Simulation summary

When orthorhombic B2CaIr2 (space group No. 70) is calculated with vdW-DF-cx, the density of states within about 0.2 eV of the Fermi level is 0.168 states/eV per atom. We ran TASK on cubic BaBi3 (space group No. 221) and found that its density of states within about 0.2 eV of the Fermi level is 0.580 states/eV per atom. When tetragonal BaCu2P2 (space group No. 129) is calculated with vdW-DF-cx, the density of states within about 0.2 eV of the Fermi level is 0.386 states/eV per atom. When tetragonal AlMoSb (space group No. 107) is calculated with HSEsol, the density of states within about 0.2 eV of the Fermi level is 0.054 states/eV per atom. We ran DFT-PBEsol on the (100) surface of Ta2Mo9 (space group P-1) (15.5 Å film) and found that its density of states within about 0.2 eV of the Fermi level is 0.759 states/eV per atom. We ran hybrid DFT (HSE06) on tetragonal AgAuZr4 (110) (space group No. 123) (9.2 Å thick) and found that its density of states within about 0.2 eV of the Fermi level is 1.045 states/eV per atom. We ran HISS on tetragonal Co2RuTa (100) (space group No. 139) (7.4 Å thick) and found that its density of states within about 0.2 eV of the Fermi level is 0.477 states/eV per atom. When hexagonal Cu3Ga3Rh (0001) (space group No. 176) (8.2 Å thick) is calculated with hybrid DFT (HSE06), the density of states within about 0.2 eV of the Fermi level is 0.244 states/eV per atom. When tetragonal CuInPd2 (100) (space group No. 139) (6.1 Å thick) is calculated with DFT (r2SCAN), the density of states within about 0.2 eV of the Fermi level is 0.341 states/eV per atom. When monoclinic Al2Ca2Ga (010) (space group No. 12) (6.7 Å thick) is calculated with r2SCAN+SOC, the density of states within about 0.2 eV of the Fermi level is 0.437 states/eV per atom. We ran PBEsol+SOC on a (001) film of AgFe2Pd6 (thickness ≈ 8 Å, indices referred to the ordered cell) and found that its density of states within about 0.2 eV of the Fermi level is 0.743 states/eV per atom, its largest spin moment on one atom is 3.349 μB and its largest orbital moment on one atom, in size is 0.080 μB. When rhombohedral Ag7In6 (10-11) (space group No. 166) (14.4 Å thick) is calculated with HSE12, the density of states within about 0.2 eV of the Fermi level is 0.223 states/eV per atom. When hexagonal CaGeZn (11-20) (space group No. 187) (4.2 Å thick) is calculated with vdW-DF3-opt2, the density of states within about 0.2 eV of the Fermi level is 0.408 states/eV per atom. We ran SG4 on tetragonal InTi8 (001) (space group No. 139) (7.8 Å thick) and found that its density of states within about 0.2 eV of the Fermi level is 1.459 states/eV per atom. We ran hybrid DFT (HSE06) on the (001) surface of Ca4LaSe5 (space group I4/mmm) (14.8 Å film) and found that its density of states within about 0.2 eV of the Fermi level is 0.133 states/eV per atom. We ran DFT (r2SCAN) on the (100) surface of Au7CuAl2 (space group I4/mmm) (8.3 Å film) (remark: doubtful) and found that its density of states within about 0.2 eV of the Fermi level is 0.369 states/eV per atom. When the (11-20) surface of Hf2S (space group P63/mmc) (10.0 Å film) is calculated with r2SCAN+SOC, the density of states within about 0.2 eV of the Fermi level is 0.476 states/eV per atom. When orthorhombic Sn4Sr (space group No. 63) is calculated with EV93, the density of states within about 0.2 eV of the Fermi level is 0.510 states/eV per atom. We ran vdW-DF-cx on orthorhombic Ag7Pt3 (space group No. 25) and found that its density of states within about 0.2 eV of the Fermi level is 0.514 states/eV per atom. When tetragonal ordered Hf0.5Ti1.5Cu (110) (space group No. 99) (8.4 Å thick) is calculated with DFT (r2SCAN), the density of states within about 0.2 eV of the Fermi level is 1.230 states/eV per atom. When tetragonal Hf4Ru5Y (110) (space group No. 123) (9.1 Å thick) is calculated with DFT-PBEsol, the density of states within about 0.2 eV of the Fermi level is 0.773 states/eV per atom. We ran r2SCAN+SOC on tetragonal Nb3Si2 (100) (space group No. 127) (10.1 Å thick) and found that its density of states within about 0.2 eV of the Fermi level is 0.639 states/eV per atom. We ran hybrid DFT (HSE06) on monoclinic AuCuNi3Sn2 (010) (space group No. 8) (9.8 Å thick) and found that its density of states within about 0.2 eV of the Fermi level is 0.394 states/eV per atom. When the (10-10) surface of La6AlSb2 (space group P-62m) (14.7 Å film) is calculated with r2SCAN+D3(BJ), the density of states within about 0.2 eV of the Fermi level is 1.398 states/eV per atom. When hexagonal NiSn5Y3 (10-10) (space group No. 189) (13.3 Å thick) is calculated with DFT-PBEsol, the density of states within about 0.2 eV of the Fermi level is 0.549 states/eV per atom. We ran WC on hexagonal Mg6Y2Zr (11-20) (space group No. 191) (8.9 Å thick) and found that its density of states within about 0.2 eV of the Fermi level is 1.212 states/eV per atom. When tetragonal Al5Co4Ta (101) (space group No. 123) (8.3 Å thick) is calculated with DFT (r2SCAN), the density of states within about 0.2 eV of the Fermi level is 0.616 states/eV per atom. We ran r2SCAN+D3(BJ)-ATM on tetragonal RhTi2 (001) (space group No. 139) (19.4 Å thick) and found that its density of states within about 0.2 eV of the Fermi level is 0.957 states/eV per atom. We ran DFT (r2SCAN) on orthorhombic PtSi2Zr (001) (space group No. 63) (9.8 Å thick) and found that its density of states within about 0.2 eV of the Fermi level is 0.412 states/eV per atom. We ran r2SCAN+rVV10 on tetragonal CrPt5 (110) (space group No. 123) (7.7 Å thick) and found that its density of states within about 0.2 eV of the Fermi level is 1.080 states/eV per atom, its spin polarisation near the Fermi level is 33.49 % and its largest spin moment on one atom is 3.741 μB. We ran hybrid DFT (HSE06) on a (001) film of Cr2S4Zr (≈11-Å-thick layer with the outermost S substituted by Se, indices in the ordered crystal's lattice basis) and found that its density of states within about 0.2 eV of the Fermi level is 0.245 states/eV per atom, its spin polarisation near the Fermi level is 42.32 % and its largest spin moment on one atom is 2.987 μB. When a (001) film of Pd2Ta (≈12 Å thick, Pd → Ag substitution at the outermost Pd sites) is calculated with DFT (r2SCAN), the density of states within about 0.2 eV of the Fermi level is 0.996 states/eV per atom.